DFT results

When Na4BaAs2 [R-3m] (+3% biaxial strain in the (10-10) plane) is calculated with PBEsol, the volume is 27.8 Å^3/atom.
We ran HISS on TaCu3 [Fm-3m] and found that its volume is 13.1 Å^3/atom.
When ZnHg5S4TeSe [#6] (at p = 0.5 GPa) is calculated with r2SCAN, the volume is 26.7 Å^3/atom.
When CdHfF6 [P4/mmm] (-0.75% biaxial strain in the (001) plane) is calculated with LDA, the volume is 18.3 Å^3/atom.
When Pt4Fe3Si [#139] is calculated with HSE06, the volume is 14.2 Å^3/atom.
When Nb5Cu2 [I4/mmm] is calculated with MACE-MPA-0 (machine-learned potential), the volume is 16.6 Å^3/atom.
When C4H6N4O3Se2 [#2] ((100) biaxial strain, ε = -2.4%) is calculated with r2SCAN+D3(BJ)-ATM, the volume is 11.0 Å^3/atom.
When AlHfZr4N6 [#12] is calculated with HISS, the volume is 12.7 Å^3/atom.